Computed values

Q: What does r2SCAN+rVV10 give for Mg-doped anatase TiO2 with 1 Mg on the Ti sublattice and 2 H at interstitial sites per 16 f.u. (lowest in energy of the arrangements tried, cell shape and volume relaxed, space group P1, parent anatase cell axes with a ≤ b) (remark: this method missed its lab check)?
A: The soft-mode share of the ionic permittivity along c is 0.16.